Computed values

We ran r2SCAN+rVV10 shifted to the HSE06 gap on AlAgCs2As2 in Ibam, #72 and found that its real part of the refractive index for E ∥ a at 589 nm is 3.53, its refractive index along the b axis at 589 nm is 3.02 and its refractive index at 589 nm for light polarized along c is 3.55.

When Al3Pt2La in C2/m, #12 is calculated with r2SCAN meta-GGA, the ε2^inter(0.5 eV) is 87, the ε2^inter(0.75 eV) is 64, the ε2^inter(1 eV) is 42, the ε2^inter(1.25 eV) is 27, the ε2^inter(1.5 eV) is 20 and the ε2^inter(2 eV) is 12.

When NaBa2Nb5O15 in P4bm is calculated with r2SCAN meta-GGA, the magnitude of CQ(Ba) is 50.5 MHz and the highest ν_NQR(Ba) is 26.8 MHz.

We ran r2SCAN+U on titanium(III) oxide in Cc, #9 and found that its hole effective mass at 12° from the c axis is 2.6 m_e, its mh* along b is 3.3 m_e and its hole effective mass mh* at 12° from the (100) normal is 9.9 m_e.

We ran r2SCAN meta-GGA on Y2Ge3 in P4/mbm, #127 and found that its ρ × λ (worst axis) is 28.3 ×10⁻¹⁶ Ω m².

When TiFe3 in Fm-3m is calculated with r2SCAN meta-GGA, the average QTAIM charge of Ti is 1.24 e and the average QTAIM charge of Fe is -0.41 e.

When PbN2H6Br2 in C2/m, #12 is calculated with r2SCAN+rVV10, the ⟨V_Bader⟩(Pb) is 25.2 Å³, the ⟨V_Bader⟩(N) is 19.4 Å³, the ⟨V_Bader⟩(H) is 4.3 Å³ and the ⟨V_Bader⟩(Br) is 43.2 Å³.

We ran r2SCAN meta-GGA on Ga4Ir3Sr in P4/mmm, #123 and found that its C_abs/V of a small sphere in water (400–700 nm) is 17 μm²/μm³ and its C_abs/V of a small sphere in water (700–1350 nm) is 5.8 μm²/μm³.

We ran r2SCAN meta-GGA on BiPd3Ca in Imma, #74 and found that its R(450 nm) is 53 %, its R(550 nm) is 55 %, its R(633 nm) is 58 % and its R(650 nm) is 59 %.

We ran r2SCAN meta-GGA on AlAu4Ag2Ba2 in I4/mmm, #139 and found that its density of states at the Fermi level with spin-orbit coupling is 0.38 per eV per atom.

We ran r2SCAN meta-GGA on GaPt4Mg5 in P4/mmm, #123 and found that its real permittivity ε′ at 633 nm is -20 and its imaginary part of the dielectric function at 633 nm is 16.

When Y4Fe4In in C2/m is calculated with r2SCAN meta-GGA, the plasma frequency is 1.61 eV, the vF,rms is 1.71 ×10⁵ m/s, the ρλ is 34.9 ×10⁻¹⁶ Ω m², the lowest Drude plasma frequency is 1.49 eV, the largest intraband plasma frequency is 1.73 eV and the resistivity–mean free path product along the best axis is 31.0 ×10⁻¹⁶ Ω m².